Computed values

HSEsol predicts that GdCuGe24Si32P5H in P1 (remark: the magnetic order is undecided) has a net magnetization of 0.11 μB per atom.
r2SCAN gives Sr3MoO6 in R-3 a net magnetization of 0.00 μB per atom.
PBEsol gives Ti10Si3B17 in Cmcm a net magnetization of 0.00 μB per atom.
r2SCAN+rVV10 predicts that CsGdO2 in P63/mmc has a net magnetization of 0.00 μB per atom.
r2SCAN+rVV10 gives Li4CdTe3 in C222_1 a net magnetization of 0.00 μB per atom.
r2SCAN predicts that Mg3WN4 in I-43m has a net magnetization of 0.00 μB per atom.
r2SCAN+D4 predicts that CuScHf3Ge4Se12 in P21 has a net magnetization of 0.00 μB per atom.
revTPSS predicts that TaW2Pt in P4/nmm has a net magnetization of 0.00 μB per atom.
r2SCAN gives ScTa28Sb4Se4 in P-42m a net magnetization of 0.00 μB per atom.
r2SCAN gives NaGeB3O7 in Pna2_1 a net magnetization of 0.00 μB per atom.
r2SCAN predicts that alpha-quartz-type boron orthophosphate has a net magnetization of 0.00 μB per atom.
r2SCAN+rVV10 gives gadolinium triiodide (GdI3) in R-3 a net magnetization of 0.00 μB per atom.
r2SCAN gives SmYO2Br2 in Pmma (remark: 4f moments left out) a net magnetization of 0.00 μB per atom.
r2SCAN gives CsBa2ReO6 in P2_1/c a net magnetization of 0.00 μB per atom.
r2SCAN+rVV10 predicts that Li3Ba3Sm2ScO9 in Pnma (remark: 4f moments left out) has a net magnetization of 0.00 μB per atom.
r2SCAN gives VWNi2B2 in Pmn2_1 a net magnetization of 0.00 μB per atom.
LDA gives ScZrW2MoC5 in Pm a net magnetization of 0.00 μB per atom.
r2SCAN gives ScTaRe3Al in P6_3mc a net magnetization of 0.00 μB per atom.
r2SCAN predicts that Co2Zn in P43212 has a net magnetization of 1.18 μB per atom.
r2SCAN predicts that Sc3SiB5 in Cmcm has a net magnetization of 0.00 μB per atom.
r2SCANh gives CuMg30GaTi8N32 in P1 a net magnetization of 0.00 μB per atom.
r2SCAN gives Cd14TiTe16 in P-42m a net magnetization of 0.00 μB per atom.
r2SCAN+rVV10 gives niobium(IV) telluride (NbTe2) in P6_3/mmc (remark: the magnetic order is undecided) a net magnetization of 0.29 μB per atom.
r2SCAN gives La5NiBi3 in P-62m a net magnetization of 0.00 μB per atom.